1. stannite-type CuZn2GaS4, Br_S, 6.25% Br substitution: GGA-PBEsol calculated largest Eg near the Fermi energy 1.030 eV, calculated energy separation between the highest filled and lowest empty states 0.000 eV
2. CuAsO4 (space group #15), V_O⁰ (site 1 of 2), 36 atoms per supercell: GW (G0W0@r2SCAN) calculated largest Eg near the Fermi energy 2.328 eV, calculated energy separation between the highest filled and lowest empty states 2.328 eV
3. tetragonal YNbO4 (space group #88), In_Y, 1 of 8 replaced: HSE06 hybrid DFT calculated largest Eg near the Fermi energy 5.039 eV, calculated energy separation between the highest filled and lowest empty states 5.039 eV; vs measured: undoped YNbO4 (C2/c): optical gap = 4.1 eV (absorbance spectrum)
4. In3GaAl2P6 (indium gallium aluminum phosphide) (space group #8), V_P⁰ (site 5 of 6), 36 atoms per supercell: GGA-PBEsol calculated largest Eg near the Fermi energy 0.694 eV, calculated energy separation between the highest filled and lowest empty states 0.000 eV
5. BeAl2SiN4 (space group #121), Cd_Al, 1 of 16 replaced: HSE06 hybrid DFT calculated largest Eg near the Fermi energy 3.510 eV, net spin magnetisation per cell 1 μB, maximum site-projected spin moment 0.131 μB
6. RbBeCl3 (space group C2/m), F substituting for Cl (4-fold site), 1 in 18: HSE12 calculated largest Eg near the Fermi energy 7.272 eV, calculated energy separation between the highest filled and lowest empty states 7.272 eV
7. TiAl2Cl8 (titanium aluminum chloride) (space group #15), Nb_Ti, 1 of 4 replaced: HSE06+D3(BJ) calculated largest Eg near the Fermi energy 2.851 eV, calculated energy separation between the highest filled and lowest empty states 2.851 eV, net spin magnetisation per cell 9 μB, maximum site-projected spin moment 2.177 μB
8. HgZn5S3Se3 (space group #6), S_Se⁰ (site 3 of 3), 24 atoms per supercell: r2SCAN meta-GGA calculated largest Eg near the Fermi energy 1.508 eV, calculated energy separation between the highest filled and lowest empty states 1.508 eV
9. KBr3 (potassium bromide) (space group #166), V_Br⁰ (4-fold site), 32 atoms per supercell: HSE06 hybrid DFT (remark: doubtful) calculated largest Eg near the Fermi energy 1.962 eV
10. NiC4N6 (space group #136), B_C, 1 of 16 replaced: RS-DDH (remark: doubtful) calculated largest Eg near the Fermi energy 3.091 eV
11. WMo2Se4Te2, Bi_Se (site 2 of 4) in a sheet, 1 of 12 replaced: revTPSS calculated largest Eg near the Fermi energy 0.972 eV, calculated energy separation between the highest filled and lowest empty states 0.115 eV
12. Ba2PrSbO6 (space group #148), V_Pr⁰, 40 atoms per supercell: HSE06 hybrid DFT (remark: doubtful) calculated largest Eg near the Fermi energy 2.728 eV
13. SiSSe (space group #12), Bi_Si, 1 of 12 replaced: HLE16 calculated largest Eg near the Fermi energy 2.451 eV, calculated energy separation between the highest filled and lowest empty states 0.192 eV
14. NaH3N2C2O3 (space group #11), P_O (site 1 of 3), 1 of 12 replaced: HISS calculated largest Eg near the Fermi energy 2.229 eV, calculated energy separation between the highest filled and lowest empty states 2.229 eV, net spin magnetisation per cell 1 μB, maximum site-projected spin moment 0.267 μB
15. Mg3Zn4S2Se5 (space group #160), As_S (next to 4 Zn), 1 of 6 replaced: DFT-LDA calculated largest Eg near the Fermi energy 1.113 eV, calculated energy separation between the highest filled and lowest empty states 0.000 eV
16. ordered ZnSe0.375Te0.625 (space group #156): HSE06 hybrid DFT calculated largest Eg near the Fermi energy 1.509 eV, calculated energy separation between the highest filled and lowest empty states 1.509 eV